formula & space group & method & remark & result \\
\hline
MnCrF6 & P-1 & r²SCAN+U+rVV10 & - & site magnetic moment (max.) 3.35 Bohr magnetons; saturation magnetization 0.00 T; FM stabilisation energy against the most favourable competing order -6 meV per magnetic atom \\
monoclinic YbYSc$_2$O$_6$ & P2$_1$/m & DFT (r2SCAN) & - & site magnetic moment (max.) 0.94 Bohr magnetons; saturation magnetization 0.10 T; FM stabilisation energy against the most favourable competing order 0.0 meV per magnetic atom \\
LaEuY3N5 & R3m & DFT (r2SCAN) & the magnetic order is undecided & site magnetic moment (max.) 6.21 Bohr magnetons; saturation magnetization 0.00 T; magnitude of the spin polarisation P at the Fermi energy 0.0 % \\
monoclinic Cu$_3$PdO$_4$ & P2/c & DFT (r2SCAN) & - & site magnetic moment (max.) 0.59 Bohr magnetons; saturation magnetization 0.00 T; FM stabilisation energy against the most favourable competing order -32 meV per magnetic atom \\
orthorhombic BaGdMnAsTe$_2$ & Cmcm & DFT (r2SCAN) & - & site magnetic moment (max.) 7.01 Bohr magnetons; saturation magnetization 0.00 T; FM stabilisation energy against the most favourable competing order -43 meV per magnetic atom \\
orthorhombic Rb$_2$FeI$_2$Br$_2$ & P2$_1$2$_1$2 & r²SCAN+U & the magnetic order is undecided & site magnetic moment (max.) 3.56 Bohr magnetons; saturation magnetization 0.13 T; FM stabilisation energy against the most favourable competing order 0.0 meV per magnetic atom \\
triclinic TaF$_3$ & P$\bar{1}$ & r²SCAN+rVV10 & - & site magnetic moment (max.) 0.33 Bohr magnetons; saturation magnetization 0.00 T \\
RbCuCl3 & Pbcn & DFT (r2SCAN) & - & site magnetic moment (max.) 0.58 Bohr magnetons; saturation magnetization 0.00 T; FM stabilisation energy against the most favourable competing order -4 meV per magnetic atom \\
tetragonal FeTh$_2$N$_4$ & I4/mmm & DFT (r2SCAN) & - & site magnetic moment (max.) 2.33 Bohr magnetons; saturation magnetization 0.00 T; magnitude of the spin polarisation P at the Fermi energy 0.0 %; FM stabilisation energy against the most favourable competing order -145 meV per magnetic atom \\
trigonal Mn(N$_3$)$_2$ & P$\bar{3}$m1 & DFT (PBE) & - & site magnetic moment (max.) 4.08 Bohr magnetons; saturation magnetization 0.00 T; FM stabilisation energy against the most favourable competing order -16 meV per magnetic atom \\
Mn2NiAuSb2 & P-4m2 & DFT (r2SCAN) & - & site magnetic moment (max.) 4.14 Bohr magnetons; saturation magnetization 0.90 T; magnitude of the spin polarisation P at the Fermi energy 79 %; FM stabilisation energy against the most favourable competing order 98 meV per magnetic atom \\
AgFeS2 & P-4m2 & DFT (r2SCAN) & - & site magnetic moment (max.) 3.42 Bohr magnetons; saturation magnetization 0.00 T; FM stabilisation energy against the most favourable competing order -429 meV per magnetic atom \\
MnSiP2 & I-42d & DFT (r2SCAN) & - & site magnetic moment (max.) 3.94 Bohr magnetons; saturation magnetization 0.00 T; FM stabilisation energy against the most favourable competing order -199 meV per magnetic atom \\
monoclinic Na$_3$Ru$_2$O$_6$ & Cm & DFT (r2SCAN) & - & site magnetic moment (max.) 1.23 Bohr magnetons; saturation magnetization 0.00 T; magnitude of the spin polarisation P at the Fermi energy 0.0 %; FM stabilisation energy against the most favourable competing order -5.3 meV per magnetic atom \\
tetragonal NaEuIr$_4$P$_4$ & P4/mmm & DFT (r2SCAN) & - & site magnetic moment (max.) 6.85 Bohr magnetons; saturation magnetization 0.48 T; magnitude of the spin polarisation P at the Fermi energy 15 %; FM stabilisation energy against the most favourable competing order 0.0 meV per magnetic atom \\
orthorhombic Mn$_2$Pd$_4$ZnGa & Cmmm & DFT (PBE) & - & site magnetic moment (max.) 3.84 Bohr magnetons; saturation magnetization 0.00 T; magnitude of the spin polarisation P at the Fermi energy 0.0 %; FM stabilisation energy against the most favourable competing order -109 meV per magnetic atom \\